crystal, space group, functional, theoretical E_gap [eV]
Cr2PoO6, C2/c, r2SCAN+rVV10, 0.59